Simulation summary

| Crystal | Space group | Method | Remark | net magnetization [μB/atom] |
|---|---|---|---|---|
| Ti<sub>5</sub>SiSb<sub>3</sub> | P6<sub>3</sub>/mcm | r2SCAN | - | 0.00 |
| W3Ir2Pt3 | Amm2 | r2SCAN | - | 0.00 |
| Be3Al2Si3As8 | P-4 | HSE06 | - | 0.00 |
| Ti<sub>2</sub>Ta<sub>2</sub>C<sub>2</sub>Bi | P6<sub>3</sub>/mmc | r2SCAN | - | 0.00 |
| LiTb<sub>4</sub>Ni intermetallic | F-43m | r2SCAN | 4f moments left out | 0.00 |
| rock-salt LaO | - | r2SCAN | - | 0.00 |
| BSF | P-3m1 | optB86b-vdW | - | 0.00 |
| ordered Ba<sub>0.5</sub>Ca<sub>0.5</sub>H<sub>2</sub> | P2<sub>1</sub>/c | r2SCAN | - | 0.00 |
| hafnium mercury carbide Hf<sub>6</sub>Hg<sub>5</sub>C<sub>5</sub> | P-3m1 | r2SCAN | - | 0.00 |
| Fe7Pd3 | P4/mmm | r2SCAN | - | 2.18 |
| Zn<sub>32</sub>SiTe<sub>31</sub> | P-4m2 | r2SCAN | the magnetic order is undecided | 0.00 |
| Hf<sub>3</sub>Os<sub>2</sub>AgBi intermetallic | I4/mmm | r2SCAN | - | 0.00 |